First-principles data

* the gas-phase dissociative electron attachment e⁻ + HfCp2(NH2) → HfCp(NH2) + Cp⁻: ωB97M-V//ωB97X-D3(BJ) (remark: not checked against measurements; spin-contaminated) 0 K thermochemical limit for the reaction 2.84 eV
* gaseous ZrI2, name: zirconium diiodide: r2SCAN-D4//ωB97X-D3(BJ) vertical ionization potential 7.34 eV